Simulation summary

Calculations on the HKMG stack (TiN gate, 2.4 nm HfO2, 0.7 nm SiO2 interlayer) with 3 Zr at the cap plane, 3 atom(s) missing from the O plane, 4 missing from the contact plane and 2 O present in the second plane with our DFT code (PBE) yield a threshold gate voltage of 0.0680 V, a log₁₀ J_g of -5.47 A/cm², a channel sheet charge density of 8.95 10¹²/cm², an effective work function of the gate electrode (Φ_m,eff) of 4.28 eV and a work of separation W_sep of 6.55 J/m^2.

Calculations on TiC on 1.8 nm HfO2 and 0.4 nm SiO2, cap plane with 1 Al, oxygen plane with 2 N, contact plane with 2 Hf and 2 Sc with VASP (PBE) yield a threshold gate voltage of 0.0391 V, a channel sheet charge density of 14.1 10¹²/cm² and an effective work function of the gate electrode (Φ_m,eff) of 4.23 eV.